Computed values

We ran PBEsol+D3(BJ) on AlInPAs (R3m) (+1% equibiaxial strain in (0001)) and found that its average volume per atom is 24 Å^3/atom.

When Sr2GeS4 (P2_1/m) is calculated with vdW-DF2, the average volume per atom is 27 Å^3/atom.

We ran SevenNet-0 (machine-learned potential) on InMgBr2Cl (P4/mmm) (ε_[110] = +2%, uniaxial) and found that its average volume per atom is 29 Å^3/atom.

We ran r²SCAN-L on MgScPtAu (F-43m) and found that its average volume per atom is 18 Å^3/atom.